Computed values

| Compound | Symmetry | Method | Result |
|---|---|---|---|
| cubic Ra2DyBiO6 | No. 225 | r2SCAN | V/N 16.4 Å³ per atom |
| orthorhombic YTeI | No. 59 | r2SCAN+rVV10 | formation energy -1.65 eV/atom |
| Ac3AlS6 | Cmc21 | r2SCAN | formation energy -2.25 eV/atom |
| tetragonal In2TeSe2 | No. 109 | r2SCAN+rVV10 | crystallographic density Dx 5.05 g/cm3; E_compound − E_competing phases 7 meV/atom; atomization energy per atom 3.22 eV/atom |
| monoclinic TlVO2(TeO3) | No. 9 | r2SCAN | V/N 16.7 Å³ per atom |
| stannite Cu2HgSiTe4 | I-42m | HSE06 | magnetization M 0.00 μB/atom |
| orthorhombic Na4SbH | No. 36 | r2SCAN | formation energy -0.46 eV/atom |
| monoclinic Ag2Te3 | No. 5 | HSE06 | calculated band gap 0.93 eV |
| CdI2-type hafnium diselenide | - | r2SCAN+D4, averaged at 300 K | ⟨mh*⟩ 0.40 m0 |
| orthorhombic K2PdTe2 | No. 71 | HSE06 | calculated band gap 0.89 eV |
| tetragonal ZrSiI | No. 129 | r2SCAN+rVV10 | V/N 23.8 Å³ per atom |
| MgIn2Te3 | Immm | PBEsol | formation energy -0.45 eV/atom |